Computed values

[rev-vdW-DF2] AlBr₂_ads → AlBr_ads + Br_ads on aluminum-terminated Al₃Ta(110) (remark: this method puts whole depositions too far uphill; the surface itself rearranges): ΔE of reaction with adsorbates at infinite separation = 0.45 eV
[DFT (r2SCAN)] Al-terminated CsCl-type NiAl(100) under a thin melt-quenched TaN layer, layer of 44 atoms per nm², mean of 2 samples, 131 Å² surface cell (remark: a learned potential made the layer): d_Al-N (mean, added atom–substrate bonds) = 1.94 Å, d_Al-Ta (mean, added atom–substrate bonds) = 2.97 Å
[optB88-vdW on rev-vdW-DF2 geometries] bare monoclinic HfO2(-111), ordered monolayer of the phosphonic acid C6H6F9O3P (R-PO(OH)2 → RPO3H* + H*, R = 1H,1H,2H,2H-perfluorohexyl, H* on a surface anion) (remark: not checked against measurements; a small difference, which magnifies errors; at one density or more, protons moved, so the layer isn't quite the equation's product): differential reaction energy per molecule from 2.29 to 3.44 molecules/nm² (negative = favorable) = -3.2 eV
[r²SCAN+rVV10//rev-vdW-DF2] the reaction C2H2* → 2 CH* on Al/Rh-terminated RhAl(110) (remark: the same calculation in rev-vdW-DF2 missed its lab check): activation energy (E_a) relative to the adsorbed reactant state = 2.14 eV, apparent activation energy relative to the gas-phase reactant = -0.53 eV
[PBEsol (partly with r²SCAN force constants) + T-matrix and Boltzmann transport] α-Al₂O₃ (R3̄c), Er_Al center, 1 × 10²⁰ neutral defects per cubic centimeter (remark: the same calculation in r2SCAN missed its lab check): mean rate of pure mass-difference scattering of phonons by defects at 2 THz = 3.7 ns⁻¹, mean rate of pure mass-difference scattering of phonons by defects at 3 THz = 55 ns⁻¹, mean rate of pure mass-difference scattering of phonons by defects at 4 THz = 500 ns⁻¹, mean rate of pure mass-difference scattering of phonons by defects at 6 THz = 83 ns⁻¹, mean rate of pure mass-difference scattering of phonons by defects at 8 THz = 67 ns⁻¹, mean rate of pure mass-difference scattering of phonons by defects at 12 THz = 39 ns⁻¹
[DFT (r2SCAN)] VSi₂ (P6₂22), Ge_Si center: relaxation volume V_rel calculated with a supercell of 243 lattice sites = 2.9 Å3, nearest defect atom–Si distance = 2.51 Å, Bader charge of the Ge defect atom = -0.52 e
[r²SCAN+rVV10//rev-vdW-DF2] CH₃N(CH)CH₂CN(CH)CH₃ adsorbate on Co(0001) (remark: the same calculation in rev-vdW-DF2 missed its lab check; its magnetic state may differ from rev-vdW-DF2's): reaction energy to form it from the gases CH₄, NH₃ and H₂ = 7.93 eV
[LAK on r²SCAN geometries] amorphous InGaZnO₄ with a low mass density of 4.75 g cm⁻³, Ga atom (neighbours O at 1.80, 1.82, 1.86 and 1.88 Å; nearest metal Ga at 2.75 Å; 4.09 Å from the defect) at interstitial H (charge 0; as H on metal; nearest metals Zn at 1.6 Å, Ga at 3.5 Å, Ga at 4.1 Å, Ga at 4.2 Å and In at 4.4 Å) (remark: a learned potential made the glass; the isotropic part lacks core polarization; this form is never the stable one in HSE06): ⁶⁹Ga isotropic hyperfine coupling constant = -13.8 MHz, ⁶⁹Ga principal HFCC (smallest in magnitude) = -6.1 MHz, ⁶⁹Ga hyperfine tensor eigenvalue of second-largest magnitude = -17.2 MHz, principal value of A(⁶⁹Ga) with the largest magnitude = -18.1 MHz
[RPBE] Ge, (Oᵢ + Hᵢ) complex, at the measured lattice, charge +1, C2 symmetry, local vibrational mode: the 2nd highest of 5, a bend or wag of H across its bond to O: vibrational wavenumber in the harmonic approximation using a cell with 64 sites and a single k point = 1037 cm^-1
[ωB97M-V//ωB97X-D3(BJ)] gas-phase dissociation AlMe2(CF3)⁻ → AlMe2⁻ + CF3 (remark: not checked against measurements): dissociation energy (T = 0 K) = 3.31 eV
[transition-state theory on PBE0-D3(BJ)] gas-phase reaction InH2(NHMe) → InH + MeNH2 (remark: not checked against measurements): lg(k∞/s⁻¹) at T = 200 °C = -7.8, lg(k∞/s⁻¹) at T = 300 °C = -4.1, lg(k∞/s⁻¹) at T = 400 °C = -1.5
[transition-state theory on r²SCAN+rVV10] bare Mo(110), reaction BuNH2 → C4H10N* + H* (by C-H scission; BuNH2 = butylamine), 1.12 nm² cell, gas at 10 Pa (remark: this method missed its lab check on sticking probabilities): activation energy of the reaction from the adsorbed state, from the local Arrhenius slope at 250 °C = 0.46 eV, log10 of the forward prefactor in s⁻¹ at 250 °C, with the adsorbed state as the initial state = 12.4, log10(k/s⁻¹) from the adsorbed state at 250 °C = 8.0, decadic logarithm of the reverse reaction rate constant, k in s⁻¹, at 250 °C = 3.1, log10 of the reactive uptake coefficient at 250 °C = 0.0
[RPBE//rev-vdW-DF2] the reaction SiN(CH3)2* → N(CH3)2* + Si* on Si-terminated hexagonal MoSi2(10-11): activation energy (E_a) relative to the adsorbed reactant state = 0.96 eV
[LAK on r²SCAN geometries] amorphous Ga-Zn oxide (Ga:Zn = 1:1), Zn atom (neighbours O at 1.93, 1.98 and 2.10 Å; nearest metal Ga at 2.84 Å; 1.86 Å from the defect) at an O vacancy (charge +1; the missing O was bonded to 2 Ga and 2 Zn; nearest metals Zn at 1.9 Å, Ga at 2.0 Å, Ga at 2.5 Å, Zn at 2.6 Å and Zn at 3.1 Å) (remark: a learned potential made the glass; this form is never the stable one in HSE06): spin-up minus spin-down s-electron count in the atomic PAW sphere = 0.055 electrons, p-projected spin density integrated over the atomic PAW sphere = 0.053 electrons, n_d↑ − n_d↓ in the atom's PAW sphere = 0.007 electrons
[rev-vdW-DF2] Ta in place of one Rh atom 3.7 Å below the Rh(100) surface (remark: this method missed its lab check on pure metals): E_f(Ta_Rh) with respect to solid Ta and Rh = -1.87 eV
[DFT (r2SCAN)] PtAl (P2₁3), free-standing [111] nanowire (d = 0.75 nm), modeled as a periodic Al₁₃Pt₁₃ cell of 26 atoms: bond deficit of the ideal cut normalised to the bulk bond count (r_cut = 3.12 Å) = 37 %, share of atoms with fewer nearest neighbours than in the bulk (ideal cut) = 96 %